First-principles data

IrCo3GeSi3 (No. 146) by PBEsol+DMFT → maximum PM-phase persistent d-shell moment 0.099 μ_B, largest instantaneous d-shell magnetic moment 1.334 μ_B, quasiparticle mass enhancement 1.284